Q: What does DFT-r2SCAN give for orthorhombic SrPbO$_{3}$(001) (remark: on (001), next to O, Pb and Sr)?
A: The N$_{2}$ dissociated-state energy with the fragments next to each other (r2SCAN meta-GGA) is 6.15 eV.

Q: What does DFT-r2SCAN give for EuCu$_{2}$Al$_{3}$(10$\bar{1}$0) [P6/mmm, no. 191] (remark: on the EuAl side of (10−10), next to Al, Cu and Eu)?
A: The N$_{2}$ dissociated-state energy with the fragments next to each other (r2SCAN meta-GGA) is -1.48 eV.

Q: What does DFT-r2SCAN give for Mn$_{3}$CoSi$_{4}$(10$\bar{1}$1) [R3, no. 146] (remark: on the MnSi side of (10−11), next to Mn and Si)?
A: The N$_{2}$ dissociated-state energy with the fragments next to each other (r2SCAN meta-GGA) is -0.69 eV.

Q: What does DFT-r2SCAN give for Fe$_{3}$GaAl$_{2}$(001) [P4/mmm, no. 123] (remark: on (001), next to Al and Fe)?
A: The N$_{2}$ dissociated-state energy with the fragments next to each other (r2SCAN meta-GGA) is 0.13 eV.

Q: What does DFT-r2SCAN give for FeCo$_{6}$Ga$_{5}$(11$\bar{2}$0) [P$\bar{3}$m1, no. 164] (remark: on (11−20), next to Co and Fe)?
A: The N$_{2}$ dissociated-state energy with the fragments next to each other (r2SCAN meta-GGA) is -0.62 eV.